Simulation summary

RPBE//rev-vdW-DF2 predicts that H loss from SiH2Cl2* to give SiHCl2* and H* on the Si-terminated (112) facet of tetragonal-phase WSi2 already carrying 8.0 Cl adatoms per nm² (in-plane cell area 1.24 nm²) (remark: the layer has a lower arrangement that the search missed; the surface itself rearranges; counts from the reactant's rearranged layer; the top may be too high, as its layer is in a higher form than the reactant's; may include a further rebuilding of the surface) has an apparent activation energy relative to the gas-phase reactant of 3.24 eV and a ΔEa,app (covered − clean), with gas-phase reference states of 2.76 eV.